crystal & space group & case & theory & remark & surface formation energy [J/m2] \\
\hline
cuprite (Cu$_2$O) & - & (111) face, 9.8 Å film & GGA-PBEsol & - & 0.90 \\
Bi$_2$O$_2$S(100) surface & I4/mmm, tetragonal & 7.6 Å film & SCAN & doubtful: it includes the strain energy of another functional's geometry & 0.54 \\
W$_2$MoSi$_6$(001) surface & C222, orthorhombic & 13.2 Å film & r2SCAN+rVV10 & - & 2.38 \\
AlN(110) surface & F$\bar{4}$3m, cubic & 10.9 Å film & DFT-LDA & doubtful: it includes the strain energy of another functional's geometry & 2.62 \\
Al2PSb & Cm & (010) surface, 4.1 Å film & GGA-PBE & - & 0.50 \\
CaAg(100) surface & Cmcm, orthorhombic & 4.1 Å film & GGA-PBEsol & doubtful: it includes the strain energy of another functional's geometry & 0.73 \\
AgCuAl(100) surface & I4mm, tetragonal & 7.9 Å film & MACE-MPA-0 (machine-learned potential) & - & 1.19 \\
ordered InP$_{0.2}$As$_{0.8}$(11$\bar{2}$0) surface & R3m, rhombohedral & 8.6 Å film & r2SCAN meta-GGA & - & 0.58 \\
Hf$_2$PtNiSn$_2$(11$\bar{2}$0) surface & R3m, rhombohedral & 4.4 Å film & GGA-PBEsol & - & 1.84 \\
delafossite PdCoO2 & R-3m & (11-20) surface, 4.3 Å film & MACE-MPA-0 (machine-learned potential) & - & 0.83 \\
PdIn & Pm-3m & (110) surface, 11.5 Å film & optB86b-vdW & doubtful: it includes the strain energy of another functional's geometry & 0.97 \\
Ti$_4$CN$_3$(11$\bar{2}$0) surface & R$\bar{3}$m, rhombohedral & 4.5 Å film & GGA-PBEsol & - & 3.36 \\